* monoclinic GaAl5 (C2/m), (100)-oriented surface, 18.1 Å film: PBE+rVV10L electronic density of states near the Fermi level (within about 0.2 eV) 0.441 states/eV per atom
* Hf3TiC4 (R-3m): DFT-PBE electronic density of states near the Fermi level (within about 0.2 eV) 0.141 states/eV per atom
* orthorhombic TaNb2CN2 (Immm), (010)-oriented surface, 8.8 Å film: DFT (LDA) electronic density of states near the Fermi level (within about 0.2 eV) 0.480 states/eV per atom
* monoclinic AuCuAl2 (P2_1/m), (100)-oriented surface, 6.2 Å film: DFT (LDA) electronic density of states near the Fermi level (within about 0.2 eV) 0.337 states/eV per atom
* orthorhombic ordered PdGe0.5Si0.5 (Pmn2_1), (100)-oriented surface, 6.9 Å film: DFT (LDA) electronic density of states near the Fermi level (within about 0.2 eV) 0.358 states/eV per atom
* tetragonal RuFe2Ni (P4/mmm), (110)-oriented surface, 4.2 Å film: DFT-PBEsol (remark: doubtful: the cells may differ in a second way, such as a distortion that only some of them made, so their differences needn't come from the stated change) electronic density of states near the Fermi level (within about 0.2 eV) 1.392 states/eV per atom, spin polarization near E_F -15.11 %, largest local magnetic moment (spin contribution) 2.578 μB
* hexagonal RuIr (P-6m2), (11-20)-oriented surface, 6.8 Å film: BLYP electronic density of states near the Fermi level (within about 0.2 eV) 1.454 states/eV per atom
* monoclinic TiZrPTe2 (C2/m), nanosheet, 1 layer: optB88-vdW electronic density of states near the Fermi level (within about 0.2 eV) 0.471 states/eV per atom
* NbMnP (Pnma), (010) surface, 3.6 Å film: DFT (r2SCAN) electronic density of states near the Fermi level (within about 0.2 eV) 0.659 states/eV per atom, spin polarization near E_F -17.83 %, largest local magnetic moment (spin contribution) 2.765 μB
* Ca2N, (11-20) surface slab, about 9 Å thick, with Mg for the outermost Ca: DFT-PBE electronic density of states near the Fermi level (within about 0.2 eV) 0.379 states/eV per atom
* AuCu, (110) surface slab, about 10 Å thick: DFT-PBEsol (remark: doubtful) electronic density of states near the Fermi level (within about 0.2 eV) 0.302 states/eV per atom
* rhombohedral Fe2O3 (R-3c), (0001)-oriented surface, 6.6 Å film: DFT-PBEsol electronic density of states near the Fermi level (within about 0.2 eV) 0.781 states/eV per atom, spin polarization near E_F -95.90 %, largest local magnetic moment (spin contribution) 3.356 μB
* cubic Ir2P (Fm-3m), (111)-oriented surface, 9.7 Å film: DFT-PBE electronic density of states near the Fermi level (within about 0.2 eV) 0.345 states/eV per atom
* MgMnGe, (001) surface slab, about 13 Å thick, with Cd for the outermost Mg: DFT-PBE (remark: doubtful) electronic density of states near the Fermi level (within about 0.2 eV) 0.550 states/eV per atom, spin polarization near E_F -27.38 %
* trigonal Hf2ZrC3 (P-3m1), (10-10)-oriented surface, 8.5 Å film: r2SCAN+SOC electronic density of states near the Fermi level (within about 0.2 eV) 0.603 states/eV per atom
* ZnSiP2 (P3m1), (11-20) surface, 5.6 Å film: PBE+D3(BJ) (remark: doubtful) electronic density of states near the Fermi level (within about 0.2 eV) 0.309 states/eV per atom
* rhombohedral Pb3Si5 (R3m), (11-20)-oriented surface, 10.7 Å film: DFT-PBE electronic density of states near the Fermi level (within about 0.2 eV) 0.311 states/eV per atom
* TiNiGe2, (110) film, about 10 Å thick (on the ordered crystal's own axes): DFT-PBEsol electronic density of states near the Fermi level (within about 0.2 eV) 0.654 states/eV per atom
* tetragonal HfVO4 (P-42_1m), (100)-oriented surface, 4.7 Å film: WC electronic density of states near the Fermi level (within about 0.2 eV) 0.454 states/eV per atom, largest local magnetic moment (spin contribution) 0.939 μB
* NbSiAs, (100) surface slab, about 10 Å thick: DFT-PBE electronic density of states near the Fermi level (within about 0.2 eV) 0.402 states/eV per atom
* Fe3NiB2 (Fmm2): DFT (LDA) electronic density of states near the Fermi level (within about 0.2 eV) 1.027 states/eV per atom, spin polarization near E_F -28.87 %, largest local magnetic moment (spin contribution) 1.559 μB
* tetragonal LaFeSi (P4/nmm): DFT (r2SCAN) electronic density of states near the Fermi level (within about 0.2 eV) 0.905 states/eV per atom
* orthorhombic TiTaSi2 (Immm): WC electronic density of states near the Fermi level (within about 0.2 eV) 0.482 states/eV per atom, average electron speed at the Fermi level 5.414 10⁵ m/s
* orthorhombic Ti2CSi (Imm2), (100)-oriented surface, 5.9 Å film: DFT (LDA) electronic density of states near the Fermi level (within about 0.2 eV) 0.956 states/eV per atom